Computed values

crystal; functional; remark; result
P-3m1 TiTe2(0001) on R3m ZrCl2(0001); r2SCAN+rVV10 with HSE06 band edges; this method failed a lab check: a barrier's change between two metals on one substrate; "electron barrier height 1.17 eV; hole barrier height 0.195 eV"
fcc Au(100)/tetragonal AgAuF₄(101) stack; r2SCAN+rVV10 with HSE06 band edges; this method failed a lab check: a barrier's change between two metals on one substrate; "electron barrier height 0.911 eV; hole barrier height 1.39 eV"
Ir(001) deposited on Ca-terminated orthorhombic perovskite-structured CaZrO₃(010); r2SCAN+rVV10 with HSE06 band edges; -; electron barrier height 2.36 eV
orthorhombic Ru₅Si₃(110)/rhombohedral La₂GeI₂(0001) stack; r2SCAN+rVV10 with HSE06 band edges; this method failed a lab check: a barrier's change between two metals on one substrate; "electron barrier height -0.0110 eV; hole barrier height 0.647 eV"
hexagonal Zr(10-10)/monoclinic HfO₂(10-1) stack; r2SCAN+rVV10 with HSE06 band edges; this method failed a lab check: a barrier's change between two metals on one substrate; "electron barrier height 0.999 eV; hole barrier height 4.67 eV"
ZrSi2-type HfGe₂(001)/β-BaO₂H₂(10-1) stack; r2SCAN+rVV10 with HSE06 band edges; this method failed a lab check: a barrier's change between two metals on one substrate; "electron barrier height 2.59 eV; hole barrier height 3.88 eV"
cubic TmMg(111)/rhombohedral CdCl₂(0001) stack; r2SCAN+rVV10 with HSE06 band edges; "this method failed a lab check: a barrier's change between two metals on one substrate; 4f levels left out"; "electron barrier height 0.702 eV; hole barrier height 4.16 eV"
Nb5Si3 on Si(001); r2SCAN with HSE06 band edges; -; "electron barrier height 0.421 eV; hole barrier height 0.698 eV"
D022 NbGa₃(112)/hexagonal GaN(11-20) stack; r2SCAN+rVV10 with HSE06 band edges; this method failed a lab check: a barrier's change between two metals on one substrate; "electron barrier height 1.00 eV; hole barrier height 2.20 eV"
Sc₅Si₃–Si(110) interface; r2SCAN with HSE06 band edges; -; "electron barrier height 0.206 eV; hole barrier height 0.913 eV"
trigonal PtSe₂(0001)/NaCl-type NaH(100) stack; r2SCAN+rVV10 with HSE06 band edges; this method failed a lab check: a barrier's change between two metals on one substrate; "electron barrier height 4.13 eV; hole barrier height 0.762 eV"
cubic ScSb(100)/cubic CaSe(100) stack, coincidence cell 2; r2SCAN+rVV10 with HSE06 band edges; this method failed a lab check: a barrier's change between two metals on one substrate; "electron barrier height 1.43 eV; hole barrier height 1.41 eV"